Computed values

SrCl$_{2}$ (P-42$_{1}$m, no. 113) by r2SCAN+rVV10 → self-trapping energy E$_{ST}$ of a hole 1.17 eV, ε$_{STH}$ − ε$_{VBM}$ 2.88 eV
Si: silicon with 1 Cu, 1 Si and 2 H added, in charge state +1, structure 6ae9c5 by PBEsol → ΔE vs. initial structure -0.77 eV
AlVO$_{4}$ (Cmcm, no. 63) by r2SCAN+rVV10 → density ρ 3.69 g/cm³, formation energy ΔE$_{cp}$ relative to the most competing phases 10 meV atom⁻¹, E$_{coh}$ 6.23 eV atom⁻¹
H3CO–Si–O–Si–Cl dimers by GGA-PBE → strain plus steric repulsion energy 0.11 eV per dimer
ScHfV2Si2 (P-3m1), (10-12) surface by r²SCAN → E$_{vac}$ − E$_{F}$ 3.8 eV
Nb$_{3}$Rh$_{2}$Pb$_{2}$ (I4/mmm, no. 139) by r2SCAN+rVV10 → density ρ 10.74 g/cm³, E$_{coh}$ 5.54 eV atom⁻¹, Fermi-level density of states 0.831 per eV per atom
GaSb: GaSb with 2 Si added, and 1 Ga and 2 Sb removed, in charge state −2, structure d1a7f8 by PBEsol → ΔE vs. initial structure -0.40 eV
YAuSb (F-43m, no. 216) by r2SCAN+rVV10 → net magnetization 0.0 Bohr magnetons per atom
orthorhombic NaOH by HSE → theoretical VBM–CBM gap 4.8 eV
NbPt(110) (Cmcm, no. 63) by GGA-PBE → E$_{vac}$ − E$_{F}$ 4.2 eV
matlockite-type BiOI by r2SCAN+rVV10 → ΔE$_{f}$ -1.1 eV atom⁻¹
Rh deposited on Rh(100) at 670 K at a rate of 0.5 ML/s by PBE hop and exchange barriers with kinetic Monte Carlo → fraction of atoms exchanged into the seed layer 0.0 %